Calculated properties

With DFT (LDA), we obtain for the (10-10) surface of H4NF (space group P63mc) (11.3 Å film) an ionisation energy of 7.12 eV. Calculations on the (100) surface of HfTiO4 (space group C2/m) (10.1 Å film) with DFT-PBEsol yield an ionisation energy of 6.01 eV. Calculations on a (11-20) film of Ga2PSb (about 8 Å thick, with As for the outermost Sb) with r²SCAN+D3(BJ) yield an ionisation energy of 5.41 eV. Calculations on the (11-20) surface of hexagonal diamond Si (space group P63/mmc) (7.6 Å film, hydrogen-capped) with hybrid DFT (HSE06) yield an ionisation energy of 5.34 eV. Calculations on a sheet of Al2TeS with HSE06@PBE (remark: doubtful) yield an ionisation energy of 5.35 eV. Calculations on a (010)-oriented Be3ZnSTeSe2 surface (space group No. 8) (7.6-Å-thick slab) with DFT (LDA) yield an ionisation energy of 6.28 eV. With HSEsol, we obtain for a (11-20)-oriented SnSi2CGe2 surface (space group No. 156) (3.8-Å-thick slab) an ionisation energy of 5.31 eV. With DFT-PBE, we obtain for a sheet of WSSe (space group R3m) (3 layers) (remark: doubtful) an ionisation energy of 3.67 eV. Calculations on a (11-20)-oriented zinc silicon nitride surface (space group No. 166) (5.7-Å-thick slab) with PBE+D3(BJ) yield an ionisation energy of 5.42 eV. With DFT (LDA), we obtain for the (11-20) surface of Hg2STe (space group R3m) (8.8 Å film) an ionisation energy of 5.43 eV. With DFT (LDA), we obtain for the (010) surface of Cd3SSeTe (space group Cm) (8.8 Å film) an ionisation energy of 5.87 eV. With r²SCAN+D3(BJ), we obtain for a freestanding sheet of ordered MoS1.5Se0.5 (space group No. 6) (2-layer) (remark: doubtful) an ionisation energy of 5.92 eV.